{"formula": "Nb2RhGa3", "sg": "P63/mmc", "xc": "r²SCAN", "B_0 [GPa]": 184}
{"formula": "HfAu8", "sg": "I4/mmm", "xc": "r²SCAN", "B_0 [GPa]": 149}
{"formula": "Al2Ga2GeO8", "sg": "C2/m, monoclinic", "xc": "r²SCAN", "B_0 [GPa]": 186}
{"formula": "Cu5CsSe3", "sg": "Pmma, orthorhombic", "xc": "r²SCAN", "B_0 [GPa]": 34}
{"formula": "Al7Mg2Ba3", "sg": "R-3m, rhombohedral", "xc": "r²SCAN", "B_0 [GPa]": 45}
{"formula": "Mn5SiC", "sg": "Cmcm, orthorhombic", "xc": "r²SCAN", "B_0 [GPa]": 133}
{"formula": "RbCdCl3", "sg": "Pnma", "xc": "r2SCAN+rVV10", "B_0 [GPa]": 25}
{"formula": "HfW2O8", "sg": "P213", "xc": "r²SCAN", "B_0 [GPa]": 103, "lab value": "bulk modulus = 69 GPa (α, 298 K)"}
{"formula": "PdSrF6", "sg": "R-3, rhombohedral", "xc": "r²SCAN", "B_0 [GPa]": 20}
{"formula": "PtRh3Mn4", "sg": "R-3m, rhombohedral", "xc": "r²SCAN", "B_0 [GPa]": 176}
{"formula": "YAuAl", "sg": "P-62m", "xc": "r²SCAN", "B_0 [GPa]": 101}
{"formula": "VNi6Zn", "sg": "P4/mmm", "xc": "r²SCAN", "B_0 [GPa]": 217}